Formula; Space group; Case; Method; Remark; Surface energy σ [J/m²]
monoclinic KAgSiO3; C2/c; (001) surface, 10.0 Å film; PBE+D3(BJ); doubtful: it includes the strain energy of another functional's geometry; 0.07
rhombohedral Pb4SnTe5; R-3m; (11-20) surface, 6.8 Å film; PET-MAD-S 1.6 (machine-learned potential); -; 0.50